Simulation summary

1. MoCrNi2 (space group P4/mmm), -1.2% biaxial strain in the (001) plane: PET-MAD-S 1.6 (machine-learned potential) elastic strain energy 4.754 meV/atom, mean biaxial stress (tension positive) -5.441 GPa
2. polar orthorhombic hafnium oxide (space group No. 29), -1.2% biaxial strain in the (001) plane: GGA-PBEsol (remark: doubtful) elastic strain energy 5.244 meV/atom
3. α-gallium oxide (space group No. 167), +1.5% uniaxial strain along [1-100]: LDA elastic strain energy 1.889 meV/atom, stress along the uniaxial loading direction (positive for tension) 4.174 GPa
4. InGa₂AlO₆ (space group No. 8), +0.5% biaxial strain in the (100) plane: SevenNet-l3i5 (machine-learned potential) elastic strain energy 0.433 meV/atom, mean biaxial stress (tension positive) 1.192 GPa
5. PtSSe, 2D form, +2% biaxial strain in its plane: GFN1-xTB (tight binding) elastic strain energy 6.848 meV/atom, average in-plane stress σ_2D (+ tensile, − compressive) 1.389 N/m
6. Ba₂ZrTiO₆ (space group No. 123), +2% uniaxial strain along [001]: GGA-PBEsol elastic strain energy 4.392 meV/atom, stress along the uniaxial loading direction (positive for tension) 5.093 GPa
7. InGaSeTe (space group No. 160), +3% biaxial strain in the (0001) plane: LDA elastic strain energy 12.83 meV/atom, mean biaxial stress (tension positive) 2.344 GPa
8. Ca2Mg2OF6 (space group Pmmn), -2% biaxial strain in the (001) plane: MACE-MPA-0 (machine-learned potential) elastic strain energy 4.971 meV/atom, mean biaxial stress (tension positive) -3.171 GPa
9. SnGe₇Si₄ (space group No. 156), +2% biaxial strain in the (0001) plane: GGA-PBEsol elastic strain energy 8.826 meV/atom, mean biaxial stress (tension positive) 3.127 GPa
10. ZnIn2S4 (space group Fd-3m), +1.6% uniaxial strain along [111], other dimensions held: PET-OMAD-S (machine-learned potential) elastic strain energy 2.199 meV/atom, stress along the uniaxial loading direction (positive for tension) 2.068 GPa
11. GeSi₁₃ (space group No. 160), -3% uniaxial strain along [1-100], other dimensions held: GGA-PBE elastic strain energy 10.64 meV/atom, stress along the uniaxial loading direction (positive for tension) -5.586 GPa
12. SnZr₂CGe₂ (space group No. 119), -1.5% biaxial strain in the (001) plane: GGA-PBEsol (remark: doubtful) elastic strain energy 2.221 meV/atom
13. hexagonal GST-147 (space group No. 164), -1% biaxial strain in the (0001) plane: rVV10 elastic strain energy 1.429 meV/atom, mean biaxial stress (tension positive) -0.693 GPa
14. Mg₂CdZnO₄ (space group No. 123), -1.5% biaxial strain in the (100) plane, other dimensions held: WC elastic strain energy 6.045 meV/atom, mean biaxial stress (tension positive) -6.070 GPa
15. PdNiSi₂ (space group No. 31), +2% biaxial strain in the (010) plane: GGA-PBE (remark: doubtful: it includes the strain energy of another functional's geometry) elastic strain energy -7.243 meV/atom
16. CsW₂O₆ (space group No. 227), +3% biaxial strain in the (001) plane: MACE-MPA-0 (machine-learned potential) elastic strain energy 17.03 meV/atom, mean biaxial stress (tension positive) 5.470 GPa
17. Sn₃Si (space group No. 156), -2% biaxial strain in the (0001) plane: SCAN (remark: doubtful: the cell isn't fully relaxed) elastic strain energy 9.777 meV/atom, mean biaxial stress (tension positive) -2.564 GPa
18. Cd₅ZnTe₆ (space group No. 156), +0.75% biaxial strain in the (11-20) plane: bond-order (force field) elastic strain energy 0.767 meV/atom, mean biaxial stress (tension positive) 0.496 GPa
19. MgZn₄O₅ (space group No. 166), -0.5% biaxial strain in the (0001) plane: MACE-MPA-0 (machine-learned potential) elastic strain energy 0.521 meV/atom, mean biaxial stress (tension positive) -1.672 GPa
20. HfZrTi₂N₄ (space group No. 65), +1.5% biaxial strain in the (001) plane: PET-OMAD-S (machine-learned potential) elastic strain energy 7.260 meV/atom, mean biaxial stress (tension positive) 7.076 GPa
21. HfZrCN (space group No. 6), +2% uniaxial strain along [010]: PET-OMat-S (machine-learned potential) elastic strain energy 5.721 meV/atom, stress along the uniaxial loading direction (positive for tension) 7.376 GPa
22. SrBaHf2O6 (space group P4/mmm), -1% uniaxial strain along [110]: PET-OMAD-S (machine-learned potential) elastic strain energy 1.028 meV/atom, stress along the uniaxial loading direction (positive for tension) -2.364 GPa
23. Ga₅AlN₂P₄ (space group No. 8), -1% uniaxial strain along [010]: GGA-PBEsol elastic strain energy 0.855 meV/atom, stress along the uniaxial loading direction (positive for tension) -1.609 GPa
24. In₆PNAs₄ (space group No. 25), +2.4% biaxial strain in the (001) plane, other dimensions held: GGA-PBEsol elastic strain energy 11.73 meV/atom, mean biaxial stress (tension positive) 3.041 GPa
25. CoFe₃B₄ (space group No. 6), -1.2% biaxial strain in the (010) plane: MACE-MPA-0 (machine-learned potential) elastic strain energy 2.312 meV/atom, mean biaxial stress (tension positive) -4.059 GPa
26. MgZnO₂ (space group No. 123), +1.5% biaxial strain in the (001) plane: PET-OMAD-S (machine-learned potential) elastic strain energy 3.446 meV/atom, mean biaxial stress (tension positive) 3.740 GPa
27. Ca₃AsPO₈ (space group No. 160), +3% uniaxial strain along [11-20], other dimensions held: PET-OMAD-S (machine-learned potential) elastic strain energy 4.051 meV/atom, stress along the uniaxial loading direction (positive for tension) 3.616 GPa
28. PZT 50/50 (space group No. 160), +0.5% biaxial strain in the (0001) plane: MACE-MPA-0+D3(BJ) (machine-learned potential) elastic strain energy 0.585 meV/atom, mean biaxial stress (tension positive) 1.361 GPa
29. Cu₂In₂S₃Se (space group No. 5), -1% biaxial strain in the (001) plane: GGA-PBEsol elastic strain energy 1.368 meV/atom, mean biaxial stress (tension positive) -0.952 GPa
30. monoclinic WO3 (space group P21/c), +2% biaxial strain in the (001) plane: PET-OMat-S (machine-learned potential) (remark: doubtful) elastic strain energy 13.21 meV/atom, mean biaxial stress (tension positive) 6.378 GPa
31. Ni₂Cu₂N (space group No. 123), +1.6% uniaxial strain along [110], other dimensions held: SevenNet-l3i5 (machine-learned potential) elastic strain energy 1.638 meV/atom, stress along the uniaxial loading direction (positive for tension) 2.962 GPa
32. GeSi2O6 (space group C2), +2.4% biaxial strain in the (001) plane: rigid-ion Morse (force field) elastic strain energy 3.526 meV/atom, mean biaxial stress (tension positive) 1.690 GPa